{"compound": "hydroxylated monoclinic HfO2(-111), with 2.3 terminal OH and 2.3 bridging OH per nm²", "system": "O atom (in CHO2; bonded to C, and to Hf of the surface; one of 2 alike) of reacted HCOOH (split into CHO2 (on Hf) and H (on O)), coverage 0.76 per nm²", "method": "r²SCAN on r²SCAN+rVV10 geometries", "remark": "other products may be lower", "Bader charge of O (ground state) [e]": -1.24, "Bader charge of O (with the core hole, counting its charge) [e]": -0.71, "adsorbate's gain of Bader electrons with the core hole (which overstates the charge transfer)": 0.20}
{"compound": "Ti2N", "space_group": "P42/mnm", "system": "one O atom captured by the N monovacancy, nearest neighbors of O: 6 Ti", "method": "DFT-r2SCAN", "Bader charge of O [e]": -1.51, "Bader volume of O [Å³]": 9.9}
{"compound": "α-cristobalite SiO2(101) surface with 4.9 single silanol groups per nm²", "system": "surface O atom (bonded to Si, and to Mo of the adsorbate; 0.4 Å below the adsorbate-free surface's top heavy atom) beside the adsorbed product of the step O-Mo(NtBu)2(NMe2)* + O → O-Mo(NtBu)2(NMeCH2)* + OH (earlier: Mo(NtBu)2(NMe2)2 binds at O-H and loses NMe2 as HNMe2), θ = 0.61 nm⁻²", "method": "r²SCAN on r²SCAN+rVV10 geometries", "remark": "the product may have lower forms", "Bader charge of O (ground state) [e]": -1.45, "Bader charge of O (with the core hole, counting its charge) [e]": -0.85}
{"compound": "bare (-111) surface of monoclinic ZrO2", "system": "O atom (bonded to H and C, and to Zr of the surface) of intact adsorbed HCOOH, θ = 0.75 nm⁻²", "method": "r²SCAN on r²SCAN+rVV10 geometries", "remark": "at best metastable, as a reacted form is lower", "Bader charge of O (ground state) [e]": -1.19, "Bader charge of O (with the core hole, counting its charge) [e]": -0.74, "adsorbate's gain of Bader electrons with the core hole (which overstates the charge transfer)": 0.29}
{"compound": "bixbyite In2O3", "system": "N dopant on an O site next to an In-site vacancy, charge +2, on the In site with 6 O at 2.13 to 2.23 Å, atom: O with 1 N at 1.26 Å and 1 In at 2.39 Å, 1.3 Å from the defect", "method": "DFT-r2SCAN", "Bader charge of O (ground state) [e]": -0.71, "change in the Bader charge of O (from the perfect crystal) [e]": 0.58}
{"compound": "amorphous Al2O3 with 7.2 OH groups/nm²", "system": "O atom (in a molecule with no bond to the surface; bonded to H and O; accepting an H bond from O, donating an H bond to O; one of 2 alike) of intact adsorbed H2O2, θ = 0.90 nm⁻²", "method": "r²SCAN on r²SCAN+rVV10 geometries", "remark": "one small patch, and a learned potential made the glass; the surface is metastable, as it has a lower form", "Bader charge of O (ground state) [e]": -0.71}
{"compound": "InGaZnO4", "space_group": "P2/m", "system": "Au dopant on a Ga site, net charge 0, row-wise ordering of Ga and Zn atoms", "method": "DFT-r2SCAN", "Bader charge of O (mean over 4 atoms 2.0 Å from the defect's centre) [e]": -1.12, "Bader charge of O (one atom 2.5 Å from the defect's centre) [e]": -1.25, "Bader charge of Zn (mean over 4 atoms 3.1 Å from the defect's centre) [e]": 1.33, "Bader charge of Ga (one atom 3.2 Å from the defect's centre) [e]": 1.93, "Bader charge of Ga (mean over 2 atoms 3.5 Å from the defect's centre) [e]": 1.92, "Bader charge of O (one atom 3.5 Å from the defect's centre) [e]": -1.30}
{"compound": "ordered Hf0.5Zr0.5O2", "space_group": "Pc", "system": "N in an interstitial position, polar orthorhombic phase, alternating Hf/Zr (001) layers, charge state -1, O site coordinated by 2 Zr (2.04–2.16 Å) and 1 Hf (2.13 Å)", "method": "DFT-r2SCAN", "Bader charge of O (one atom 0.7 Å from the defect's centre) [e]": -0.93, "Bader charge of Zr (one atom 2.0 Å from the defect's centre) [e]": 2.61, "Bader charge of Zr (one atom 2.1 Å from the defect's centre) [e]": 2.62, "Bader charge of Hf (one atom 2.4 Å from the defect's centre) [e]": 2.61, "Bader charge of O (one atom 2.5 Å from the defect's centre) [e]": -1.34, "Bader charge of O (mean over 2 atoms 2.7 Å from the defect's centre) [e]": -1.33}
{"compound": "TaN(001)/a-HfO2/TaN(001) stack with 4.8 extra O atoms per nm²", "system": "O atom (bonded to 3 Hf at 2.09 to 2.33 Å and 1 Ta at 2.10 Å; 2.0 Å into the amorphous HfO2 from the electrode's outer plane) in a stack", "method": "DFT-r2SCAN", "remark": "one small model of the interface; the stack has a lower, rebuilt form", "Bader charge of O (ground state) [e]": -1.36, "gain of electrons on the atom with a core hole (in the bands within about 1 eV of the Fermi level)": -0.01}
{"compound": "β-Si3N4 (0001) with surface densities of 6.0 nm⁻² for NH2 and 6.0 nm⁻² for NH", "system": "O atom (in C5HF6O2, which has no bond to the surface; bonded to C; accepting an H bond from N; one of 2 alike) of reacted hexafluoroacetylacetone (enol) (split into C5HF6O2 (with no bond to the surface) and H (on N)), θ = 0.67 nm⁻²", "method": "r²SCAN on r²SCAN+rVV10 geometries", "remark": "other products may be lower", "Bader charge of O (ground state) [e]": -1.18, "Bader charge of O (with the core hole, counting its charge) [e]": -0.71, "adsorbate's gain of Bader electrons with the core hole (which overstates the charge transfer)": 0.08, "range of the initial-state O 1s shifts over the like atoms (highest less lowest) [eV]": 0.07}
{"compound": "β-Ga2O3", "space_group": "C2/m", "system": "Au dopant on a Ga site, charge 0, on the Ga site with 6 O at 1.94 to 2.07 Å, atom: O with 2 Ga at 1.86 to 1.98 Å and 1 Au at 2.02 Å, 2.0 Å from the defect", "method": "DFT-r2SCAN", "Bader charge of O (ground state) [e]": -1.11, "change in the Bader charge of O (from the perfect crystal) [e]": 0.19}
{"compound": "clean (001) face of TiSi2 in the C54 structure", "system": "O atom (bonded to C, and to Si and Ti of the surface) of intact adsorbed acetic acid, θ = 0.64 nm⁻²", "method": "r²SCAN on r²SCAN+rVV10 geometries", "remark": "the thin slab distorts; the surface is metastable, as it has a lower form", "Bader charge of O (ground state) [e]": -1.36, "Bader charge of O (with the core hole, counting its charge) [e]": -0.83, "adsorbate's gain of Bader electrons with the core hole (which overstates the charge transfer)": 0.43}
{"compound": "ZnO", "system": "Na dopant on a Zn site next to a Si dopant on a Zn site, q = +1", "method": "DFT-r2SCAN", "Bader charge of O (one atom 1.1 Å from the defect's centre) [e]": -1.51, "Bader charge of O (mean over 2 atoms 2.3 Å from the defect's centre) [e]": -1.49, "Bader charge of O (mean over 2 atoms 2.7 Å from the defect's centre) [e]": -1.29, "Bader charge of Zn (one atom 2.8 Å from the defect's centre) [e]": 1.28, "Bader charge of O (one atom 3.2 Å from the defect's centre) [e]": -1.49, "Bader charge of O (mean over 2 atoms 3.6 Å from the defect's centre) [e]": -1.28}
{"compound": "Si2N2O", "space_group": "Cmc21", "system": "N-on-O antisite defect next to an O-site vacancy, charge -1, atom: O with 2 Si at 1.62 to 1.63 Å, 3.6 Å from the defect", "method": "DFT-r2SCAN", "Bader charge of O (ground state) [e]": -1.64, "change in the Bader charge of O (from the perfect crystal) [e]": 0.00}
{"compound": "monoclinic HfO2(010) sandwiched between TiN(001) electrodes with an excess of 7.5 O atoms/nm²", "system": "O atom (bonded to 3 Hf at 2.00 to 2.12 Å; 4.4 Å into the monoclinic HfO2(010) from the electrode's outer plane) in a stack", "method": "DFT-r2SCAN", "remark": "one small model of the interface", "Bader charge of O (ground state) [e]": -1.33, "gain of electrons on the atom with a core hole (in the bands within about 1 eV of the Fermi level)": 0.00}
{"compound": "anatase TiO2", "system": "O-site vacancy, q = +2", "method": "DFT-r2SCAN", "Bader charge of O (one atom 0.0 Å from the defect's centre) [e]": -1.11, "Bader charge of Ti (mean over 2 atoms 1.8 Å from the defect's centre) [e]": 2.28, "Bader charge of O (mean over 4 atoms 2.7 Å from the defect's centre) [e]": -1.17, "Bader charge of O (mean over 2 atoms 2.9 Å from the defect's centre) [e]": -1.17, "Bader charge of Ti (mean over 2 atoms 3.4 Å from the defect's centre) [e]": 2.27, "Bader charge of O (mean over 4 atoms 3.7 Å from the defect's centre) [e]": -1.18}
{"compound": "Ru2Al3", "space_group": "I4/mmm", "system": "interstitial O, most stable site, O next to 3 Al and 1 Ru", "method": "DFT-r2SCAN", "Bader charge of O [e]": -1.69, "Bader volume of O [Å³]": 10.4}
{"compound": "clean (111) surface of copper", "system": "O atom (bonded to H and C, and to Cu of the surface) of intact adsorbed ethylene glycol, θ = 1.14 nm⁻²", "method": "r²SCAN on r²SCAN+rVV10 geometries", "Bader charge of O (ground state) [e]": -1.20, "Bader charge of O (with the core hole, counting its charge) [e]": -0.85, "adsorbate's gain of Bader electrons with the core hole (which overstates the charge transfer)": 0.36}
{"compound": "(110) surface of molybdenum with a 2×1 superstructure of oxygen in threefold hollows at half-monolayer coverage", "system": "O atom (bonded to C, and to Mo of the surface) of intact adsorbed CoCp(CO)2, θ = 0.89 nm⁻²", "method": "r²SCAN on r²SCAN+rVV10 geometries", "Bader charge of O (ground state) [e]": -1.16, "Bader charge of O (with the core hole, counting its charge) [e]": -0.78, "adsorbate's gain of Bader electrons with the core hole (which overstates the charge transfer)": 0.85}